Simulation summary

Within r²SCAN, a Ga atom (neighbours O at 1.76, 1.82, 1.85 and 1.88 Å; nearest metal Ga at 3.05 Å; 2.88 Å from the defect) at an O vacancy (charge +2; the missing O was bonded to 2 Ga; nearest metals Ga at 2.7 Å, Ga at 2.7 Å, Ga at 2.9 Å, Ga at 2.9 Å and Ga at 3.4 Å) in amorphous indium gallium oxide with an atomic In:Ga ratio of 1:5 (remark: such values missed their lab check; a learned potential made the glass; includes a lasting rearrangement of the glass; the sign means little, as η is near 1) is found to have a quadrupole coupling C_Q of ⁷¹Ga of -17.7 MHz and a field-gradient asymmetry η of 0.99.
An O atom (bonded to 3 Ga; 3.05 Å from the defect) at an O vacancy with one H 2.6 Å away (charge -1; as H on metal; the missing O was bonded to 4 Ga; the metals nearest to the vacant site are Ga at 1.5 Å, Ga at 1.8 Å, Ga at 2.3 Å, Ga at 2.3 Å and Ga at 3.3 Å) in amorphous Ga2O3 was studied in LAK on r2SCAN geometries (remark: such values missed their lab check; a learned potential made the glass; metals trap two of the electrons), where its quadrupole coupling C_Q of ¹⁷O equals 4.58 MHz.
the reaction of adsorbed Rh(hfac) with adsorbed O giving adsorbed Rh and adsorbed CF3C(O)2CHC(CF3)O on Rh(100) (hfac: hexafluoroacetylacetonate) was studied in rev-vdW-DF2 (remark: the saddle is only one stage's, and another may be higher; the barrier may be too low, as DFT didn't follow the whole path; the barrier may be far too high, as the path may not begin at the reactant's lowest pose; DFT didn't follow the whole path), where its Rh-O distance in the transition state (breaking bond) equals 3.26 Å, its C-O distance in the transition state (forming bond) equals 1.47 Å, its magnitude of the transition state's imaginary frequency (rigid slab) equals 41 cm-1, its net Bader charge on the adsorbate in the transition state equals -1.50 e and its zero-point correction to the forward barrier equals 0.01 eV.
Within r²SCAN, a Zn atom (neighbours O at 1.90 and 1.96 Å; H at 1.55 Å; nearest metal Zn at 2.98 Å; 1.55 Å from the defect) at an O vacancy holding two H (charge 0; as two H on metals; the missing O was bonded to 3 In and 1 Ga; nearest metals Ga at 1.9 Å, In at 2.3 Å, In at 2.4 Å, In at 2.8 Å and Zn at 3.3 Å) in low-density amorphous structure of InGaZnO4 at 5.53 grams per cubic centimetre (remark: not checked against measurements; a learned potential made the glass; includes a lasting rearrangement of the glass; with the core hole its sign may differ) is found to have an initial-state Zn 1s binding-energy shift (relative to its element's mean in the defect-free film) of 0.90 eV and an initial-state Zn 1s binding-energy shift (relative to the same atom without the defect) of 0.25 eV.
The Al_Zr–La_Zr pair in monoclinic zirconium(IV) oxide (P2_1/c) (charge -1, spin 1/2, about C1 symmetry, nucleus: La with 7 O at 2.24 to 2.52 Å, part of the defect, 2.5 Å from the atom with the most spin) was studied in HSE06 (remark: this charge is never the stable one; the isotropic part lacks core polarization), where its isotropic ¹³⁹La hyperfine coupling a equals 78.2 MHz and its axial ¹³⁹La hyperfine coupling b (A∥ = a + 2b) equals 19.4 MHz.
A Zn atom (bonded to 5 O; 3.37 Å from the defect) at an O vacancy holding one H (charge -1; as H on metal; the missing O was bonded to 4 In; nearest metals In at 1.7 Å, In at 2.4 Å, In at 2.4 Å, In at 2.8 Å and Zn at 3.4 Å) in amorphous In-Zn oxide (In:Zn = 5:1) was studied in HSE06 on r2SCAN geometries (remark: such values missed their lab check; a learned potential made the glass; metals trap two of the electrons, and in HSE06 such forms are almost never as stable as charge +1), where its quadrupole coupling C_Q of ⁶⁷Zn equals -29.5 MHz.
Within HSE06, an interstitial Fe atom located within the sheet of suspended monolayer InSe (remark: the same atoms are lower as another defect; a hybrid suits the metal reservoir poorly; not checked against measurements) is found to have a formation energy when neutral (from bcc Fe) of 2.11 eV.
A C atom (in a molecule with no bond to the surface; bonded to 3 H and C) of intact adsorbed Si(nPr)(OMe)3 on low-cristobalite SiO2 (101) facet terminated by single silanols at 4.9/nm² (at a coverage of 0.61/nm²) was studied in HSE06 ΔSCF on r2SCAN+rVV10 geometries (remark: not checked against measurements), where its core-level C 1s binding-energy shift (relative to C bonded to 3 H and C in gaseous Si(nPr)(OMe)3) equals 0.64 eV.
the hcp Ru symmetric tilt grain boundary with boundary plane (30-31) and tilt axis [1-210] (tension along z (GB normal) at 0 K, εxx = εyy = 0, 60-site bicrystal, min. width 2.7 Å, inter-GB distance 12 Å, ENCUT = 450 eV, εzz referred to the pure bicrystal length, σzz > 0 for tension) was studied in r²SCAN (remark: a lower structure of the boundary may exist; the cell's two boundaries interact), where its normal stress (at 0% strain) equals 0.1 GPa, its normal stress (at 3% strain) equals 12.9 GPa, its normal stress (at 6% strain) equals 21.0 GPa, its normal stress (at 9% strain) equals 24.6 GPa, its normal stress (at 12% strain) equals 28.3 GPa and its normal stress (at 13.5% strain) equals 30.1 GPa.
the gas-phase ligand exchange WHF5 + AlH3 → WH2F4 + AlH2F was studied in PBE0-D3(BJ)//ωB97X-D3(BJ) (remark: not checked against measurements), where its reaction enthalpy at 298 K equals -97.3 kJ/mol.
a near-interface Ge dangling bond with two Si and one Ge back-bonds at SiO2 on strain-relaxed Si0.25Ge0.75(001) (1.4 Å into the Si0.25Ge0.75 from interface 1, total charge 0, reaction: Ge• + NH3 → Ge-NH2 + H) was studied in HSE06 (remark: one path at one site in one model; the bonds that change differ from those named; the released atom ends up bonded, not free; an end point may not be fully relaxed; the path dips below its start; not checked against measurements), where its forward barrier equals 1.59 eV.
Within ωB97M-V/SMD//B3LYP-D4, Si-Ge bond oxidation in an aqueous medium with ClO⁻ as the oxidant (SiGe represented by a SiH3-GeH3 cluster) (3 additional explicit waters, etchant concentration 1 mol L⁻¹, via a stepwise oxidation mechanism, not the lowest route located) (remark: this method missed its lab check; the vibrations don't confirm a saddle; only the oxidant's O transfer was searched, and its Cl transfer may be much faster; ωB97M-V's barriers for Ge and SiGe are far above those from measured etch rates) is found to have a Gibbs energy barrier at 25 °C (largest rise from the reactants or any minimum reached first) of 62.6 kJ/mol.
interstitial oxygen in amorphous indium gallium zinc oxide (In:Ga:Zn = 5:1:3) (site-averaged) was studied in HISS + transition-state theory with r2SCAN prefactors (remark: a learned potential made the glass; not checked against measurements; it may sooner change its charge at most sites; a lower hop is often missed), where its log10 of the lowest-barrier hop's rate per second (charge -2, the spare oxide ion moves on, at 100 °C) equals -0.9, its log10 of the lowest-barrier hop's rate per second (charge -2, the spare oxide ion moves on, at 250 °C) equals 3.2 and its log10 of the lowest-barrier hop's rate per second (charge -2, the spare oxide ion moves on, at 400 °C) equals 5.6.
Within HSE06, a near-interface Ge dangling bond with two Si and one Ge back-bonds at SiO2 on strain-relaxed Si0.5Ge0.5(001) (0.5 Å into the Si0.5Ge0.5 from interface 2, total charge +1, reaction: Ge-H + H in a bond of the channel → bare Ge + H2) (remark: one path at one site in one model; the reactants have a lower arrangement; this method missed its lab check) is found to have an energy of the initial state relative to the neutral dangling bond alone, H2 in the gas and a hole at the valence edge of Si0.5Ge0.5 of -0.26 eV.
the gas-phase reaction HfCpCl3 + Si(OCH3)(OSiH3)3 → Hf(CH3O)CpCl2 + SiCl(OSiH3)3 (second reactant: a molecular model of a methoxy group; surface modeled: silica) was studied in ωB97X-D3(BJ), where its reaction entropy at 298 K and 1 bar equals -5.2 J/(mol K).
The C_N–O_N pair in aluminium nitride (charge +1, spin 1/2, about C1 symmetry, nucleus: Al with 3 N at 1.88 to 1.90 Å and 1 C at 1.95 Å, 1.95 Å from the atom with the most spin) was studied in HSE06 (remark: the isotropic part lacks core polarization), where its isotropic ²⁷Al hyperfine coupling a equals -23.6 MHz and its axial ²⁷Al hyperfine coupling b (A∥ = a + 2b) equals 1.66 MHz.
Within optB88-vdW on rev-vdW-DF2 geometries, an ordered monolayer of the carboxylic acid C12H22O2 (R-COOH → RCOO* + H*, R = undec-10-enyl, H* on a surface anion) on bare wurtzite ZnO(10-10) (3.98 molecules per nm², 2 per cell) (remark: not checked against measurements) is found to have a reaction energy per molecule (from the uncoated surface and the gas, negative if favourable) of -3.34 eV.
magnesium- and titanium-codoped wurtzite GaN, with 16.7% and 16.7% of cation sites occupied, respectively ((0001) thin film under +2% biaxial strain, one quasirandom Ga32Mg8Ti8N48 supercell) was studied in PBEsol (remark: the same calculation in r2SCAN+rVV10 missed its lab check), where its optical permittivity perpendicular to c equals 6.44 and its optical permittivity along c equals 6.70.
An In atom (bonded to 4 O; 3.04 Å from the defect) at an O vacancy (charge +2; the missing O was bonded to 3 In and 1 Zn; nearest metals In at 2.3 Å, Zn at 2.4 Å, In at 2.7 Å, In at 2.8 Å and In at 3.0 Å) in amorphous indium zinc oxide with an atomic In:Zn ratio of 2:1 was studied in HSE06 on r2SCAN geometries (remark: such values missed their lab check, which had only other elements; a learned potential made the glass; includes a lasting rearrangement of the glass), where its quadrupole coupling C_Q of ¹¹⁵In equals -301 MHz.
Within r2SCAN+rVV10, the reaction P-O + HBr → P-Br + H-O of one molecule with one P-O bond in phosphosilicate glass (PSG) with P:Si = 1:8 (Si32P4O74 model) (at one 1.56 Å bond picked as typical, with the attacked P bonded to 4 O, and the leaving O to 1 P and 1 Si at an angle of 127° to the bond, before the molecule comes) (remark: the glass is a bond-switching model) is found to have a Bader charge of the attacked P of 3.76 e and a Bader charge of the leaving O of -1.60 e.
Within PBEsol (partly with r2SCAN force constants) + T-matrix and Boltzmann transport, a Bi_Si center in β-trisilicon tetranitride (q = -1, Bi relaxed off-site to a vacancy–interstitial-like geometry, no electron–phonon scattering, isotropic average) (remark: the same calculation in r2SCAN missed its lab check on dopants that give free carriers; the defect's scattering is probably a little low; rough, as it's largely extrapolated to long waves; this method makes the pure crystal's conductivity far too high) is found to have a lattice thermal conductivity at 300 K (1e21 defects/cm³) of 11.8 W/(m K).
Zn_2 on ML 1T-PtSe2 (lowest-lying isomer found, unreacted with the support) was studied in rev-vdW-DF2 (remark: the same calculation in r2SCAN+rVV10 missed its lab check), where its binding energy per atom against isolated adatoms (positive if bound) equals 0.08 eV, its energy to detach one atom as an isolated adatom equals 0.16 eV, its energy per atom relative to the bulk metal equals 0.84 eV and its binding energy per atom against free atoms (positive if bound) equals 0.27 eV.
Within HSE06 (partly with r2SCAN force constants) + T-matrix, As on N's site in wurtzite GaN (P63mc) (charge +1, 1 unpaired electron) (remark: not checked against measurements; the defect's scattering is probably a little low; a charged defect's resonance can depend on the cell's size; leaves out scattering by the defect's spin or reorientation; rough, as its electronic state depends on the k-points) is found to have a lowest resonant phonon-scattering frequency (sharp or broad, from the scattering phase shifts) of 3.0 THz.
Within rev-vdW-DF2, the reaction Pt(CH3)2(CO)2* → Pt(CH3)2(CO)* + CO* on Si-terminated PtSi(011) (axes b < a < c) precovered with 5.7 Cl per nm² (slab area 1.58 × 10⁻¹⁴ cm² per cell) (remark: this method missed its lab check on clean surfaces' barriers) is found to have an energy of the transition state relative to the gas-phase reactant of 0.87 eV.